adsorbate-free W(110), surface W atom (bonded to H and 10 W, and to S of the adsorbate; 0.1 Å above the adsorbate-free surface's top heavy atom) beside reacted MeSH (split into CH3S (on W) and H (on W)), surface coverage 0.88 nm⁻² | r²SCAN on r²SCAN+rVV10 geometries (remark: other products may be lower) | Bader charge of W (ground state) 0.31 e | Bader charge of W (with the core hole, counting its charge) -0.27 e